Simulation summary

Q: What does ωB97X-D3(BJ) give for the reaction of GeCl4 with N2H4 to form GeCl3NHNH2 and HCl in the gas phase?
A: The length of the newly formed Ge–N bond in the first product is 1.80 angstrom, the Mayer bond order of the first product's new germanium–nitrogen bond is 1.20, the partial atomic charge (Hirshfeld) on Ge in product 1 is 0.45 e, the interatomic distance R(H-Cl) of the newly created bond in the second product is 1.28 angstrom and the MBO(H–Cl) for the new bond in the second product is 0.99.

Q: What does B3LYP-D4/C-PCM give for the intermediate in the aqueous cleavage of the Ge-N bond of Ge(OH)3-NHGe(OH)3 (a cluster model of the oxidised surface of a nitride of Ge) by HF with H3O⁺ (3 further explicit waters, etchant at 1 mol/L, its parts already together, associative path; at this point: adduct)?
A: The interatomic distance r(Ge-N) for the bond to the departing group is 2.051 angstrom, the d(Ge–F) of the new bond is 1.840 angstrom and the ∠(new ligand–central atom–leaving group) is 178 deg.

Q: What does B3LYP-D4/C-PCM give for the second transition state in the aqueous cleavage of the Ge-N bond of Ge(OH)3-NHGe(OH)3 (a cluster model of the oxidised surface of a nitride of Ge) by F⁻ (3 further explicit waters, etchant at 1 mol/L, associative path; at this point: H transfer)?
A: The interatomic distance r(Ge-N) for the bond to the departing group is 2.021 angstrom and the magnitude of the imaginary vibrational frequency is 767 cm-1.

Q: What does B3LYP-D4/C-PCM give for the third intermediate in the aqueous cleavage of the Ge-N bond of Ge(OH)3-NHGeH3 (a cluster model of germanium oxynitride) by F⁻ (3 further explicit waters, etchant at 1 mol/L, associative path; at this point: adduct)?
A: The interatomic distance r(Ge-N) for the bond to the departing group is 2.086 angstrom, the d(Ge–F) of the new bond is 1.896 angstrom and the ∠(new ligand–central atom–leaving group) is 169 deg.

Q: What does B3LYP-D4/C-PCM give for the second intermediate in the aqueous cleavage of the Ge-N bond of Ge(OH)3-NHGe(OH)3 (a cluster model of the oxidised surface of a nitride of Ge) by F⁻ (3 further explicit waters, etchant at 1 mol/L, associative path; at this point: adduct)?
A: The interatomic distance r(Ge-N) for the bond to the departing group is 2.058 angstrom, the d(Ge–F) of the new bond is 1.862 angstrom and the ∠(new ligand–central atom–leaving group) is 175 deg.

Task: estimate the B3LYP-D4/C-PCM result for the second transition state in the aqueous cleavage of the Ge-N bond of Ge(OH)3-NHGeH3 (a cluster model of germanium oxynitride) by H3PO4 (3 further explicit waters, etchant at 1 mol/L, associative path; at this point: Ge-N breaks).
Answer: interatomic distance r(Ge-N) for the bond to the departing group 2.885 angstrom and magnitude of the imaginary vibrational frequency 109 cm-1

Q: What does B3LYP-D4/C-PCM give for the first transition state in the aqueous cleavage of the Ge-N bond of Ge(OH)3-NHGe(OH)3 (a cluster model of the oxidised surface of a nitride of Ge) by H2O2 (keeping its O-O bond) (3 further explicit waters, etchant at 1 mol/L, associative path; at this point: Ge-O forms and H transfer)?
A: The interatomic distance r(Ge-N) for the bond to the departing group is 1.840 angstrom, the magnitude of the imaginary vibrational frequency is 506 cm-1, the germanium–oxygen separation along the forming bond is 2.097 angstrom and the forming bond–leaving group bond angle is 89 deg.

Q: What does ωB97X-D3(BJ) give for the bimolecular gas-phase exchange GeCl4 + SiH3N(CH3)2 → GeCl3N(CH3)2 + SiH3Cl?
A: The length of the newly formed Ge–N bond in the first product is 1.80 angstrom, the Mayer bond order of the first product's new germanium–nitrogen bond is 1.08, the partial atomic charge (Hirshfeld) on Ge in product 1 is 0.45 e, the interatomic distance R(Si-Cl) of the newly created bond in the second product is 2.05 angstrom, the MBO(Si–Cl) for the new bond in the second product is 1.13 and the Hirshfeld partial charge q(Si) in the second product is 0.34 e.